amorphous SiO2 with 4.1 OH per nm², MoF6 adsorbed on a full inhibitor layer of butylphosphonic acid (bound by BuPO3H2 + OH* → PC4H10O3* + H2O; 3.4 per nm²), 1.45 nm² cell
functional: transition-state theory on rev-vdW-DF2//r2SCAN+rVV10
remark: not checked against measurements; one patch of a glass that a learned potential made; the slab has a lower form; with estimated vibrations
lg(k_des/s⁻¹), molecular desorption, T = 250 °C: 13.0